At the r2SCAN level, cubic ordered Ta₀.₅Nb₀.₅ (space group No. 221) (on the lattice of TaMo) shows a phonon-limited resistivity at 300 K of 12.3 μΩ cm. In experiments on unstrained Ta0.5Nb0.5 (alloy, Im-3m), the resistivity is 16.66 μΩ cm (300 K, drawn wire). According to PBEsol, tetragonal ZrTa₂C₃ (space group No. 139) has a phonon-limited resistivity at 300 K of 19.0 μΩ cm. According to r2SCAN, hexagonal LaRh₃B₂ (space group No. 191) has a phonon-limited resistivity at 300 K of 34.1 μΩ cm. At the r2SCAN level, hexagonal magnesium diboride (-1.5% uniaxial strain along [11-20], other dimensions held) shows a phonon-limited resistivity at 300 K of 6.3 μΩ cm. In experiments on unstrained MgB2 (P6/mmm), the resistivity is 16 μΩ cm (single crystal, 270 K, approximate).